{"formula": "Li₃Ag₃SbAs", "sg": "P3m1, #156", "xc": "MACE-MPA-0 (machine-learned potential)", "remark": "without LO-TO splitting", "highest phonon wavenumber at q = 0 (without LO–TO splitting) [cm^-1]": 375}
{"formula": "Hg₂ZnTe₃", "sg": "C2, #5", "case": "+1% biaxial strain parallel to (100)", "xc": "PET-OMat-S (machine-learned potential)", "minimum optical phonon frequency ω_min at the Γ point (imaginary modes negative) [cm^-1]": 23.78}
{"formula": "ordered Hf₀.₅Ti₀.₅N", "sg": "C2/m, #12", "case": "C2/m-ordered", "xc": "SevenNet-0 (machine-learned potential)", "heat of formation [eV per atom]": -1.81}
{"formula": "ordered Sn₀.₅Ge₀.₂₅Si₀.₂₅", "sg": "P4̄m2, #115", "xc": "PET-MAD-S 1.6 (machine-learned potential)", "cell volume per atom [Å³/atom]": 28.2}
{"formula": "Ti₃VO₈", "sg": "C2/m, #12", "case": "uniaxially strained by +3% along [010]", "xc": "WC", "magnetic moment per atom [Bohr magnetons per atom]": 0.08}
{"formula": "Pb2GaNbO6", "sg": "P4/mmm", "case": "+0.5% biaxial strain in the (100) plane", "xc": "GGA-PBEsol", "cell volume per atom [Å³/atom]": 12.6}
{"formula": "Pb2SSe", "case": "sheet, on the lattice of Sn2SSe", "xc": "LAK", "remark": "doubtful: the k-points may have missed a band edge, or a crossing of bands", "ionization energy [eV]": 4.24}
{"formula": "CdI2-type SiS₂", "sg": "P3̄m1, #164", "xc": "HSE", "calculated electronic band gap [eV]": 2.20}
{"formula": "In₃B₄N₇", "sg": "Cm, #8", "case": "P = 2 GPa", "xc": "r²SCAN+rVV10", "cell parameter a [angstrom]": 7.780, "cell length b [angstrom]": 6.148, "lattice parameter c [angstrom]": 7.745, "ρ [g/cm^3]": 5.005, "average nearest-neighbor distance [angstrom]": 1.570, "mean distance d_avg of the 3 nearest atoms from the In site [angstrom]": 1.977}
{"formula": "SrHfO₃", "sg": "P4/mbm, #127", "xc": "SevenNet-0 (machine-learned potential)", "ΔE relative to I4/mcm [meV atom⁻¹]": 3.52}
{"formula": "HgZnS2", "sg": "P3m1", "case": "-3.6% biaxial strain in the (0001) plane, other dimensions held", "xc": "HSE06@PBE", "calculated electronic band gap [eV]": 1.54}
{"formula": "TiWRu₂", "sg": "P4/mmm, #123", "xc": "GGA-PBEsol", "electronic density of states near the Fermi level (within about 0.2 eV) [states/eV per atom]": 0.720, "⟨v_F⟩ [10⁵ m/s]": 4.512}
{"formula": "ZrWC", "sg": "P3m1", "case": "-0.75% biaxial strain in the (11-20) plane", "xc": "r²SCAN", "calculated electronic band gap [eV]": 0.00}
{"formula": "MgLaLuS4", "sg": "I4mm", "xc": "r²SCAN+rVV10", "harmonic average of the effective mass of holes over crystal directions [m0]": 0.763}
{"formula": "ordered Hf₀.₅Ti₀.₅O₂", "sg": "I4̄m2, #119", "case": "-1.6% biaxial strain parallel to (001)", "xc": "GGA-PBEsol", "lattice strain Δd/d_0 of the (001) planes [%]": 2.266}
{"formula": "ZrS2", "case": "sheet, on the lattice of TiS2", "xc": "MS2", "electron affinity (EA) [eV]": 5.63}